- K₂PtSb₂ [No. 63]: DFT-PBE ΔE_f -0.47 eV/atom
- La₂Fe₂O₃S₂ [No. 139]: DFT (r2SCAN) ΔE_f -2.33 eV/atom